DFT results

GeSi2O6 (space group C222), +1% uniaxial strain along [010] by PBEsol (remark: doubtful) -> hole mass (harmonic mean over directions) 3.158 m_e